First-principles data

| crystal | symmetry | system | functional | remark | result |
|---|---|---|---|---|---|
| B2 AuCd | Pm-3m | cell and coordinates from the r²SCAN meta-GGA | hybrid DFT (HSE06) | the lattice has imaginary phonons at 295 K in one or more functionals | product ρλ of resistivity and mean free path (constant mean free path) 9.32 ×10⁻¹⁶ Ω m² |
| Ca-Si co-doped wurtzite GaN with 16.7% Ca and 16.7% Si on the cation sites | - | σ = 0, single SQS configuration, Ga32Ca8Si8N48 | r2SCAN+rVV10 | not checked against measurements; functionals disagree widely | electromechanical coupling kt² 1.8 % |